Calculated properties

r²SCAN predicts that the (311) surface of fcc Ir (space group Fm-3m) (3.5 Å film) has an average distance from each atom to its closest neighbor of 2.543 Å, a film thickness (nucleus to nucleus) of 2.031 Å and a minimum atomic pair distance r_min of 2.531 Å.

r²SCAN predicts that Ir3Co4Pt(110) surface (space group P4mm) (slab thickness = 9.3 Å) has an average distance from each atom to its closest neighbor of 2.499 Å, a film thickness (nucleus to nucleus) of 7.960 Å and a minimum atomic pair distance r_min of 2.370 Å.

HSE predicts that monoclinic AlNbO4(110) surface (space group C2/m) (slab thickness = 10.7 Å) has an average distance from each atom to its closest neighbor of 1.834 Å, a film thickness (nucleus to nucleus) of 9.732 Å and a minimum atomic pair distance r_min of 1.781 Å.

HSE gives In2GaP2As(100) surface (space group I-4m2) (slab thickness = 4.1 Å) an average distance from each atom to its closest neighbor of 2.416 Å, a film thickness (nucleus to nucleus) of 4.773 Å and a minimum atomic pair distance r_min of 2.286 Å.

HSE06+D3 predicts that a two-dimensional crystal of CaMgSbI (space group R-3m) (number of layers: 1) has an average distance from each atom to its closest neighbor of 2.989 Å, a vertical distance between the top and bottom atoms of 11.03 Å and a lattice parameter a of 4.603 Å.

r²SCAN gives MoN2(11-20) surface (space group P-6m2) (slab thickness = 5.8 Å) an average distance from each atom to its closest neighbor of 1.573 Å, a film thickness (nucleus to nucleus) of 4.329 Å and a minimum atomic pair distance r_min of 1.313 Å.

r²SCAN predicts that the (100) surface of Mg2ZnN2 (space group C2/m) (18.5 Å film) has an average distance from each atom to its closest neighbor of 1.947 Å, a film thickness (nucleus to nucleus) of 17.71 Å and a minimum atomic pair distance r_min of 1.795 Å.

HSE predicts that In2STe2(100) surface (space group Imm2) (slab thickness = 6.5 Å) has an average distance from each atom to its closest neighbor of 2.526 Å, a film thickness (nucleus to nucleus) of 6.602 Å and a minimum atomic pair distance r_min of 2.397 Å.